Computed values

crystal & symmetry & system & functional & remark & specific surface energy [J m-2] \\
\hline
(10-10) Ca$_3$PdGa$_3$Ge$_2$ surface & P-62m & d$_{slab}$ = 17.9 Å & DFT-r2SCAN & - & 1.00 \\
(10-10) HfTiN$_2$ surface & P-3m1 & d$_{slab}$ = 6.2 Å & DFT (LDA) & doubtful: it includes the strain energy of another functional's geometry & 3.27 \\
(100) Pd$_2$CuAl surface & I4/mmm & d$_{slab}$ = 12.0 Å & rev-vdW-DF2 & doubtful: it includes the strain energy of another functional's geometry & 1.79 \\
(110) RhCo surface & I4$_1$/amd & d$_{slab}$ = 9.0 Å & DFT-PBEsol & - & 2.77 \\
La2Sc2Ge2N & I4/mmm & (100) surface, 10.9 Å film & N12 & doubtful: it includes the strain energy of another functional's geometry & 1.41 \\
(10-10) In$_5$AlAs$_6$ surface & P31m & d$_{slab}$ = 6.4 Å & DFT-r2SCAN & - & 0.58 \\
Ta2WMn & Fm-3m & (110) surface, 4.4 Å film & HISS & doubtful: it includes the strain energy of another functional's geometry & 3.41 \\
(010) RhCoCuAl$_3$ surface & Amm2 & d$_{slab}$ = 10.4 Å & PET-OMat-S (machine-learned potential) & - & 1.40 \\
(010) Ti$_3$C$_2$O surface & C2/m & d$_{slab}$ = 9.1 Å & DFT (LDA) & doubtful: it includes the strain energy of another functional's geometry & 2.95 \\
(001) Ba$_2$Se$_3$ surface & P-1 & d$_{slab}$ = 19.5 Å & PET-OMAD-S (machine-learned potential) & - & 0.26 \\
(100) Pd$_4$Cu$_3$In$_2$ surface & C2/m & d$_{slab}$ = 8.0 Å & DFT-r2SCAN & - & 1.43 \\
Rb2CdSnCl6 & R-3 & (10-10) surface, 6.6 Å film & DFT-r2SCAN & - & 0.17 \\
Ta3Zn2N & P4132 & (001) surface, 3.5 Å film & DFT-r2SCAN & - & 2.86 \\
(010) Ti$_3$C$_2$N surface & Immm & d$_{slab}$ = 10.6 Å & DFT-HSE06 & doubtful: it includes the strain energy of another functional's geometry & 1.62 \\
(110) NiTaO$_4$ surface & I4$_1$md & d$_{slab}$ = 7.0 Å & DFT-HSE06 & - & 0.89 \\
(100) CsPb$_2$Cl$_5$ surface & Immm & d$_{slab}$ = 8.7 Å & DFT-PBEsol & - & 0.17 \\